crystal, method, work of separation [J m⁻²], minimum atom–atom distance between film and substrate [Å], interface dipole barrier [eV]
tetragonal InGaP2(001) [zincblende (100)] on emplectite BiCuS2(001), r²SCAN+rVV10, 0.766, 2.22, -0.108